| formula | space group | system | theory | remark | result | lab value |
|---|---|---|---|---|---|---|
| KBiGe<sub>2</sub>O<sub>6</sub> | I-42m | - | DFT-r2SCAN | doubtful | hole mass (harmonic mean over directions) 1.327 m_e | - |
| open-framework silicon (Si24) | Cmcm | under an applied pressure of 8 GPa | GFN1-xTB (tight binding) | - | hole mass (harmonic mean over directions) 0.434 m_e | Si (Fd-3m) at ambient pressure: hole mass = 0.52 m_e |
| zinc silicon nitride | R3m | - | DFT-PBE | - | hole mass (harmonic mean over directions) 0.594 m_e | - |
| alpha-quartz silica | - | - | PBE+D3(BJ) | doubtful | hole mass (harmonic mean over directions) 3.230 m_e | - |
| MgCd2ZnO4 | Pm | - | DFT-r2SCAN | - | hole mass (harmonic mean over directions) 0.594 m_e | - |
| SnGeSi2O8 | Pm | - | DFT-r2SCAN | - | hole mass (harmonic mean over directions) 1.384 m_e | - |
| Cs<sub>3</sub>LuCl<sub>3</sub>Br<sub>3</sub> | R3m | under an applied pressure of 0.5 GPa | DFT-PBEsol | doubtful | hole mass (harmonic mean over directions) 2.215 m_e | - |
| zirconium disulfide | P2<sub>1</sub>/c | -2.4% biaxial strain parallel to (001) | GFN1-xTB (tight binding) | - | hole mass (harmonic mean over directions) 0.780 m_e; energy relative to the unstrained cell 8.094 meV/atom; mean in-plane stress, positive in tension -2.558 GPa | - |
| Sn<sub>4</sub>ZnS<sub>5</sub> | I4/mmm | - | BLYP | - | hole mass (harmonic mean over directions) 0.274 m_e | - |
| CsRbLi<sub>4</sub>I<sub>6</sub> | C2/m | - | DFT-PBEsol | - | hole mass (harmonic mean over directions) 0.700 m_e | - |
| AlB<sub>3</sub>N<sub>4</sub> | Imm2 | under an applied pressure of 0.5 GPa | GFN1-xTB (tight binding) | doubtful | hole mass (harmonic mean over directions) 1.341 m_e | - |
| LaYAl<sub>2</sub>O<sub>6</sub> | I-42m | +2% biaxial strain parallel to (100) | DFT-PBEsol | - | hole mass (harmonic mean over directions) 0.964 m_e; energy relative to the unstrained cell 10.85 meV/atom; mean in-plane stress, positive in tension 8.061 GPa | - |